DFT results

| crystal | symmetry | functional | result |
|---|---|---|---|
| CaCoNiSi2 | I-4m2 | PBEsol | c33 190.2 GPa; c44 86.33 GPa; Poisson's ratio (Voigt–Reuss–Hill average) 0.271; isotropic aggregate V_P 6.488 km s⁻¹; transverse elastic wave velocity in the polycrystal 3.639 km s⁻¹; elastic Debye temperature θ_D 492.8 K |
| In2CrAlO6 | R3 | r2SCAN | c33 253.5 GPa; c44 101.7 GPa; largest atomic spin magnetic moment 2.567 μB; Poisson's ratio (Voigt–Reuss–Hill average) 0.280 |
| Hf3ZrIn3 | No. 176 | PBEsol | c33 156.2 GPa; c44 33.86 GPa; Poisson's ratio (Voigt–Reuss–Hill average) 0.335; isotropic aggregate V_P 3.817 km s⁻¹; transverse elastic wave velocity in the polycrystal 1.903 km s⁻¹; elastic Debye temperature θ_D 229.1 K |
| Mo2WAl | No. 123 | r2SCAN | c33 343.8 GPa; c44 93.41 GPa; Poisson's ratio (Voigt–Reuss–Hill average) 0.333; isotropic aggregate V_P 5.688 km s⁻¹; transverse elastic wave velocity in the polycrystal 2.850 km s⁻¹; elastic Debye temperature θ_D 381.8 K |
| LaYBi | No. 129 | PBEsol | c33 120.5 GPa; c44 22.45 GPa; Poisson's ratio (Voigt–Reuss–Hill average) 0.276; isotropic aggregate V_P 3.536 km s⁻¹; transverse elastic wave velocity in the polycrystal 1.968 km s⁻¹; elastic Debye temperature θ_D 206.8 K |
| LaFeCN | P4/nmm | PBEsol | c33 286.5 GPa; c44 77.93 GPa; Poisson's ratio (Voigt–Reuss–Hill average) 0.305; isotropic aggregate V_P 6.445 km s⁻¹; transverse elastic wave velocity in the polycrystal 3.410 km s⁻¹; elastic Debye temperature θ_D 497.4 K |
| Fe5AlSi4 | P4/mmm | PBEsol | c33 440.7 GPa; c44 130.9 GPa; Poisson's ratio (Voigt–Reuss–Hill average) 0.254; isotropic aggregate V_P 8.049 km s⁻¹; transverse elastic wave velocity in the polycrystal 4.620 km s⁻¹; elastic Debye temperature θ_D 700.2 K |
| Zr4Sn2CN | No. 164 | PBEsol | c33 253.7 GPa; c44 99.91 GPa; Poisson's ratio (Voigt–Reuss–Hill average) 0.262; isotropic aggregate V_P 5.812 km s⁻¹; transverse elastic wave velocity in the polycrystal 3.300 km s⁻¹; elastic Debye temperature θ_D 423.1 K |
| CaNi2Ga | P63/mmc | PBEsol | c33 92.97 GPa; c44 17.70 GPa; Poisson's ratio (Voigt–Reuss–Hill average) 0.297; isotropic aggregate V_P 4.637 km s⁻¹; transverse elastic wave velocity in the polycrystal 2.490 km s⁻¹; elastic Debye temperature θ_D 319.6 K |
| Ni2Cu7 | P-62m | PBEsol | c33 302.4 GPa; c44 23.96 GPa; Poisson's ratio (Voigt–Reuss–Hill average) 0.374 |
| HfPdNiAl | No. 186 | PBEsol | c33 267.1 GPa; c44 58.38 GPa; Poisson's ratio (Voigt–Reuss–Hill average) 0.333; isotropic aggregate V_P 5.010 km s⁻¹; transverse elastic wave velocity in the polycrystal 2.505 km s⁻¹; elastic Debye temperature θ_D 336.7 K |
| Mg2NiSi | No. 194 | PBEsol | c33 106.1 GPa; c44 57.04 GPa; Poisson's ratio (Voigt–Reuss–Hill average) 0.217; isotropic aggregate V_P 6.733 km s⁻¹; transverse elastic wave velocity in the polycrystal 4.049 km s⁻¹; elastic Debye temperature θ_D 535.2 K |
| RuRh8 | No. 139 | PBEsol | c33 488.4 GPa; c44 223.5 GPa; Poisson's ratio (Voigt–Reuss–Hill average) 0.246; isotropic aggregate V_P 6.575 km s⁻¹; transverse elastic wave velocity in the polycrystal 3.815 km s⁻¹; elastic Debye temperature θ_D 529.6 K |
| V3Ru2 | No. 123 | PBEsol | c33 405.9 GPa; c44 85.33 GPa; Poisson's ratio (Voigt–Reuss–Hill average) 0.341; isotropic aggregate V_P 6.531 km s⁻¹; transverse elastic wave velocity in the polycrystal 3.209 km s⁻¹; elastic Debye temperature θ_D 456.0 K |
| Nb4GaC3 | P63/mmc | HSE06 | c33 370.9 GPa; c44 175.7 GPa; Poisson's ratio (Voigt–Reuss–Hill average) 0.230 |
| CsScS2 | No. 160 | PBEsol | c33 114.6 GPa; c44 24.95 GPa; Poisson's ratio (Voigt–Reuss–Hill average) 0.259; isotropic aggregate V_P 4.697 km s⁻¹; transverse elastic wave velocity in the polycrystal 2.679 km s⁻¹; elastic Debye temperature θ_D 303.4 K |